Simulation summary

| Formula | Space group | Theory | Mean atomic volume [Å³ per atom] |
|---|---|---|---|
| Ag$_{3}$SiCl$_{2}$F$_{6}$ | No. 12 | r²SCAN | 15.2 |
| La$_{2}$Ag$_{4}$In$_{5}$ | No. 71 | r²SCAN | 24.0 |